DFT results

MgCoNi (Imma), (103) surface
functional: DFT (r2SCAN)
γ_surf: 1.85 J m-2

AgZn2AlTe4 (I-42m), (001) surface
functional: r²SCAN+rVV10
γ_surf: 0.48 J m-2

chalcopyrite-type ZnGeP2, (0 0 1) slab
functional: r²SCAN+rVV10
γ_surf: 1.15 J m-2

sulvanite-type Cu3TaSe4 (P-43m), (1 0 0) slab
functional: r²SCAN+rVV10
γ_surf: 0.60 J m-2

Sc5SbS4 (Immm), (0 0 1) slab
functional: DFT (r2SCAN)
γ_surf: 0.62 J m-2

Mg-Pt-Au compound Mg7Pt2Au2 (Imm2), (0 1 1) slab
functional: DFT (r2SCAN)
γ_surf: 0.97 J m-2

Zr-Co-Ga compound ZrCoGa (P-62m), (20-21) slab
functional: DFT (r2SCAN)
γ_surf: 2.00 J m-2

Rh8Ir (I4/mmm), (100) surface
functional: DFT (r2SCAN)
γ_surf: 2.62 J m-2

SrAg2GeS4 (I-42m), (0 0 1) slab
functional: DFT (r2SCAN)
γ_surf: 0.37 J m-2

yttrium tungsten carbide (Y2W2C3) (C2/m), (2 0 -1) slab
functional: DFT (r2SCAN)
γ_surf: 2.21 J m-2

barium bismuth oxide (Ba8Bi4O3) (C2), (1 1 -3) slab
functional: r²SCAN+rVV10
remark: may be polar
γ_surf: 0.44 J m-2

mercury cadmium sulfide (HgCd2S3) (Imm2), (0 0 1) slab
functional: DFT (r2SCAN)
γ_surf: 0.47 J m-2

t-Te, (20-21) slab
functional: r²SCAN+rVV10
γ_surf: 0.35 J m-2

magnesium cadmium selenide (Mg3CdSe4) (Pmn2_1), (2 1 0) slab
functional: r²SCAN+rVV10
γ_surf: 0.55 J m-2

Ta-Mn-Ni compound TaMn3Ni12 (P4/mmm), (0 0 1) slab
functional: DFT (r2SCAN)
γ_surf: 2.34 J m-2

Ca-Ni-Zn compound CaNi2Zn3 (P6/mmm), (21-30) slab, spin-unpolarized
functional: DFT (r2SCAN)
γ_surf: 1.36 J m-2

Cd-In-Pb compound CdIn2Pb3 (Cmmm), (1 1 0) slab
functional: DFT (r2SCAN)
γ_surf: 0.33 J m-2

titanium molybdenum nitride (Ti3MoN4) (Pm-3m), (1 0 0) slab
functional: DFT (r2SCAN)
γ_surf: 1.34 J m-2

filled skutterudite KCo4Sb12, (3 0 1) slab
functional: DFT (r2SCAN)
γ_surf: 0.85 J m-2

CsGaBr4 (Pnma), (211) surface
functional: DFT (r2SCAN)
remark: perhaps lowered by a distortion
γ_surf: 0.08 J m-2

mercury cadmium telluride (HgCd4Te5) (R3m), (11-23) slab
functional: DFT (r2SCAN)
γ_surf: 0.29 J m-2

tin telluride (SnTe5) (P2/m), (1 0 -1) slab
functional: r²SCAN+rVV10
γ_surf: 0.38 J m-2

defect chalcopyrite HgIn2Te4 (I-4), (100) surface
functional: DFT (r2SCAN)
γ_surf: 0.33 J m-2

magnesium mercury telluride (MgHgTe2) (I-42d), (0 0 1) slab
functional: r²SCAN+rVV10
γ_surf: 0.40 J m-2